Simulation summary

In experiments on Mn3ZnC (Pm-3m), the ordered moment is 1.6 μB (cubic, for Mn, ferromagnetic cubic phase, between 233 K and 380 K). At the PBEsol level, Mn3ZnC (Pm-3m) shows a spin polarization near the Fermi level of -22.87 % and a maximum spin magnetic moment on a single atom of 1.688 μ_B.
At the optB88-vdW level, Mn2Ge2STe3 (R3m) (remark: not the ground state) shows a spin polarization near the Fermi level of -36.17 % and a maximum spin magnetic moment on a single atom of 4.310 μ_B.
According to PBEsol, antiperovskite Er3InC (Pm-3m) (remark: not the ground state) has a spin polarization near the Fermi level of -80.35 % and a maximum spin magnetic moment on a single atom of 2.637 μ_B.
At the rMS-RPBEl level, nickel trifluoride (R-3c) (in the PdF3 lattice) (remark: doubtful) shows a spin polarization near the Fermi level of 83.37 %.
At the HSE06 level, ErFe2Si2 (I4/mmm) (-2% biaxial strain in the (001) plane) shows a spin polarization near the Fermi level of 9.80 % and a maximum spin magnetic moment on a single atom of 2.990 μ_B.
At the r2SCAN+rVV10 level, Mg3Sc4Ir (P4/mmm) shows a spin polarization near the Fermi level of 8.37 %.
According to r2SCAN, CrFe2Ir9 (P-3m1) has a spin polarization near the Fermi level of 32.79 %, a maximum zone-centre vibrational frequency of the computational cell of 231.9 1/cm and a maximum spin magnetic moment on a single atom of 3.318 μ_B.
At the LDA+U level, EuSrSb2As2 (Pm) (remark: doubtful) shows a spin polarization near the Fermi level of 7.64 %.
According to PBEsol, KErPo2 (P63/mmc) has a spin polarization near the Fermi level of -86.15 % and a maximum spin magnetic moment on a single atom of 2.606 μ_B.
At the r2SCAN-L level, Ti3Rh (Fm-3m) (remark: not the ground state) shows a spin polarization near the Fermi level of -44.45 % and a maximum spin magnetic moment on a single atom of 1.289 μ_B.
According to r2SCAN+rVV10, C15b ZrNi5 has a spin polarization near the Fermi level of -53.83 % and a maximum spin magnetic moment on a single atom of 0.659 μ_B.
Experimentally, unstrained LaFeO3 (Pnma) has an ordered moment of 4.6 μB (for Fe). At the r2SCAN level, rhombohedral LaFeO3 (R-3c) (-2% uniaxial strain along [0001]) shows a spin polarization near the Fermi level of -16.32 %, a maximum spin magnetic moment on a single atom of 4.014 μ_B, an E_strained − E_unstrained of 3.723 meV per atom and a uniaxial stress (tension positive) of -4.650 GPa.